Formula	Space group	Case	Theory	Remark	Result
tetragonal Nb3Ru4Cu	I4/mmm	-	PBEsol	-	bulk modulus 252 GPa
tetragonal V2Pd	P4/nmm	under an applied pressure of 6 GPa	PET-OMat-S (machine-learned potential)	without LO-TO splitting	highest optical phonon frequency at Γ 321 1/cm
Cr8Al3B	P422	on the lattice of W8Al3B	LAK	-	DOS within ~0.4 eV of E_F 0.751 states/eV per atom
orthorhombic Gd2MnCo2	Immm	-	MACE-MPA-0 (machine-learned potential)	-	mean atomic volume 19 A^3/atom
triclinic Ag2AlGaS3Te	P1	-	PBEsol	-	directionally averaged hole effective mass (harmonic mean) 0.353 m_e; Voigt–Reuss–Hill shear modulus 18.94 GPa; polycrystalline Young's modulus (Hill) 51.50 GPa; ω_max(Γ) of the simulation cell 415.6 1/cm; mixing enthalpy with respect to C2 Ag2Al2S3Te and C2 Ag2Ga2S3Te 0.762 meV/atom; polycrystalline Poisson's ratio ν (Hill average) 0.359
tetragonal NaCuC2	P4/mmm	under uniaxial strain of +1% in the [100] direction	r2SCAN+D4	doubtful	ε_s 6
CsInS2	I4/mcm	-	AM05	-	formation energy -0.9 eV per atom
orthorhombic AlB2PAs2	Imm2	-	PBEsol	-	mean atomic volume 16 A^3/atom